Calculated properties

r2SCAN meta-GGA predicts that a neutral Ru vacancy in Y2RuNi (space group Fm-3m) (32-atom cell) has a mean radial displacement of the defect's first coordination shell (positive outward) of 0.008 Å and a displacement d_max of the most displaced host atom of 0.036 Å.
r2SCAN meta-GGA predicts that a neutral W-on-Al antisite (next to 8 Al, 2 Nb and 2 Ta) in intermetallic TaNbWAl9 (space group Fmm2) (36 atoms per supercell) has a mean radial displacement of the defect's first coordination shell (positive outward) of -0.028 Å and a displacement d_max of the most displaced host atom of 0.103 Å.
r2SCAN meta-GGA predicts that a neutral Se-on-Bi antisite (site 2 of 2) in bismuth(III) selenide (Bi2Se3) (space group P21/m) (40 atoms per supercell) has a mean radial displacement of the defect's first coordination shell (positive outward) of 0.018 Å and a displacement d_max of the most displaced host atom of 0.364 Å.
r2SCAN meta-GGA gives a neutral vacancy on the Pb sublattice (site 2 of 4) in Pb7HgTe8 (lead mercury telluride) (space group Pmmm) (32 atoms per supercell) a mean radial displacement of the defect's first coordination shell (positive outward) of 0.001 Å and a displacement d_max of the most displaced host atom of 0.182 Å.
r2SCAN meta-GGA gives a neutral Mo-on-In antisite in Mo3InS3 (molybdenum indium sulfide) (space group P63/m) (28 atoms per supercell) a mean radial displacement of the defect's first coordination shell (positive outward) of -0.007 Å and a displacement d_max of the most displaced host atom of 0.785 Å.
r2SCAN meta-GGA predicts that a neutral Ir vacancy in CaIr4Si2 (space group P42/mnm) (28-atom cell) has a mean radial displacement of the defect's first coordination shell (positive outward) of -0.033 Å and a displacement d_max of the most displaced host atom of 0.083 Å.
r2SCAN meta-GGA predicts that a neutral vacancy on the Nb sublattice (site 1 of 2) in Nb2TiSiC4 (space group P3m1) (32 atoms per supercell) has a mean radial displacement of the defect's first coordination shell (positive outward) of 0.086 Å and a displacement d_max of the most displaced host atom of 0.221 Å.
r2SCAN meta-GGA gives a neutral vacancy on the Cu sublattice in Cu2SiSe4 (space group I-42m) (35 atoms per supercell) a mean radial displacement of the defect's first coordination shell (positive outward) of -0.083 Å and a displacement d_max of the most displaced host atom of 0.086 Å.
r2SCAN meta-GGA gives a neutral vacancy on the Si sublattice in NiSiP2 (space group P-4m2) (32 atoms per supercell) a mean radial displacement of the defect's first coordination shell (positive outward) of -0.568 Å and a displacement d_max of the most displaced host atom of 2.098 Å.
r2SCAN meta-GGA predicts that a neutral I vacancy (site 1 of 3) in TlIn4I5 (space group Immm) (30-atom cell) has a mean radial displacement of the defect's first coordination shell (positive outward) of -0.300 Å and a displacement d_max of the most displaced host atom of 0.303 Å.
r2SCAN meta-GGA predicts that a neutral Pt-on-Ga antisite (4-fold site) in intermetallic La2Pt4Ga3Al (space group P-4m2) (30 atoms per supercell) has a mean radial displacement of the defect's first coordination shell (positive outward) of 0.125 Å and a displacement d_max of the most displaced host atom of 0.205 Å.
r2SCAN meta-GGA gives a neutral In vacancy (next to 3 Ag and 6 In) in Au3Ag3In2 (space group P3m1) (32-atom cell) a mean radial displacement of the defect's first coordination shell (positive outward) of -0.026 Å and a displacement d_max of the most displaced host atom of 0.548 Å.
r2SCAN meta-GGA predicts that a neutral Hf-on-Ga antisite in Hf3GaC (space group Cmcm) (30-atom cell) has a mean radial displacement of the defect's first coordination shell (positive outward) of 0.048 Å and a displacement d_max of the most displaced host atom of 0.130 Å.
HSE06 hybrid DFT predicts that a neutral vacancy on the Pb sublattice in CsPb2F5 (cesium lead fluoride) (space group I4/mmm) (32 atoms per supercell) has a mean radial displacement of the defect's first coordination shell (positive outward) of 0.262 Å and a displacement d_max of the most displaced host atom of 1.615 Å.
r2SCAN meta-GGA predicts that a neutral Ga-on-In antisite in InGaAsSb (space group P-4m2) (32 atoms per supercell) has a mean radial displacement of the defect's first coordination shell (positive outward) of -0.132 Å and a displacement d_max of the most displaced host atom of 0.144 Å.
r2SCAN meta-GGA predicts that a neutral Fe vacancy in LiMgFeO3 (space group C2) (36-atom cell) has a mean radial displacement of the defect's first coordination shell (positive outward) of 0.167 Å and a displacement d_max of the most displaced host atom of 0.244 Å.
r2SCAN meta-GGA predicts that a neutral Ga-on-In antisite (site 1 of 3) in In3Ga4PAs6 (space group R3m) (42 atoms per supercell) has a mean radial displacement of the defect's first coordination shell (positive outward) of -0.141 Å and a displacement d_max of the most displaced host atom of 0.156 Å.
r2SCAN meta-GGA gives a neutral vacancy on the Mg sublattice in Mg2MnSe3 (magnesium manganese selenide) (space group Cm) (30 atoms per supercell) (remark: not the ground state) a mean radial displacement of the defect's first coordination shell (positive outward) of -0.003 Å and a displacement d_max of the most displaced host atom of 0.084 Å.
r2SCAN meta-GGA gives a neutral Ga vacancy (site 2 of 4) in In4Ga4As3Sb5 (space group P1) (32-atom cell) a mean radial displacement of the defect's first coordination shell (positive outward) of -0.221 Å and a displacement d_max of the most displaced host atom of 0.342 Å.
r2SCAN meta-GGA gives a neutral Al vacancy (site 3 of 3) in Mn2Al3Si2 (space group Cm) (35-atom cell) a mean radial displacement of the defect's first coordination shell (positive outward) of -0.081 Å and a displacement d_max of the most displaced host atom of 0.575 Å.
r2SCAN meta-GGA gives a neutral vacancy on the Al sublattice (next to 3 Ga, 2 Ge and 5 W) in W3GaAl3Ge2 (tungsten gallium aluminum germanide) (space group C2) (27 atoms per supercell) a mean radial displacement of the defect's first coordination shell (positive outward) of -0.043 Å and a displacement d_max of the most displaced host atom of 0.182 Å.
r2SCAN meta-GGA gives a neutral vacancy on the S sublattice (5-fold site) in Sn4S5 (tin sulfide) (space group I4/m) (36 atoms per supercell) a mean radial displacement of the defect's first coordination shell (positive outward) of -0.067 Å and a displacement d_max of the most displaced host atom of 0.585 Å.
r2SCAN meta-GGA predicts that a neutral vacancy on the Ca sublattice in intermetallic CaIrNi (space group C2/m) (36 atoms per supercell) has a mean radial displacement of the defect's first coordination shell (positive outward) of -0.036 Å and a displacement d_max of the most displaced host atom of 0.363 Å.
r2SCAN meta-GGA predicts that a neutral vacancy on the Sc sublattice (site 1 of 2) in Sc4GaC2Bi (space group P-6m2) (32 atoms per supercell) has a mean radial displacement of the defect's first coordination shell (positive outward) of 0.217 Å and a displacement d_max of the most displaced host atom of 0.371 Å.
r2SCAN meta-GGA predicts that a neutral Rh-on-Sb antisite in Nb2Rh2InSb (niobium rhodium indium antimonide) (space group I-42d) (24 atoms per supercell) has a mean radial displacement of the defect's first coordination shell (positive outward) of -0.021 Å and a displacement d_max of the most displaced host atom of 0.038 Å.
r2SCAN meta-GGA predicts that a neutral vacancy on the Mn sublattice in Y3Mn2Ge7 (yttrium manganese germanide) (space group P2/m) (24 atoms per supercell) has a mean radial displacement of the defect's first coordination shell (positive outward) of -0.222 Å and a displacement d_max of the most displaced host atom of 0.266 Å.
r2SCAN meta-GGA gives a neutral vacancy on the Al sublattice (site 1 of 2) in intermetallic Ti5CuAl4 (space group P4/mmm) (40 atoms per supercell) a mean radial displacement of the defect's first coordination shell (positive outward) of -0.011 Å and a displacement d_max of the most displaced host atom of 0.057 Å.
r2SCAN meta-GGA gives a neutral Zn-on-Pt antisite in intermetallic Pt2PdZn4 (space group I4/mmm) (28 atoms per supercell) a mean radial displacement of the defect's first coordination shell (positive outward) of -0.011 Å and a displacement d_max of the most displaced host atom of 0.119 Å.
r2SCAN meta-GGA predicts that a neutral vacancy on the Cu sublattice in intermetallic BaCu (space group R-3m) (28 atoms per supercell) has a mean radial displacement of the defect's first coordination shell (positive outward) of 0.224 Å and a displacement d_max of the most displaced host atom of 0.224 Å.
r2SCAN meta-GGA predicts that a neutral vacancy on the Ge sublattice (site 2 of 3) in Sr2Pt3AuGe4 (strontium platinum gold germanide) (space group P-4m2) (30 atoms per supercell) has a mean radial displacement of the defect's first coordination shell (positive outward) of 0.107 Å and a displacement d_max of the most displaced host atom of 0.196 Å.
r2SCAN+D3(BJ) gives a neutral Te-on-Hf antisite in Hf2NbTe2 (hafnium niobium telluride) (space group I4/mmm) (25 atoms per supercell) a mean radial displacement of the defect's first coordination shell (positive outward) of 0.077 Å and a displacement d_max of the most displaced host atom of 0.212 Å.
r2SCAN meta-GGA predicts that a neutral vacancy on the N sublattice (site 4 of 4) in Ga3Al3N4As2 (space group P3m1) (36 atoms per supercell) has a mean radial displacement of the defect's first coordination shell (positive outward) of -0.136 Å and a displacement d_max of the most displaced host atom of 1.133 Å.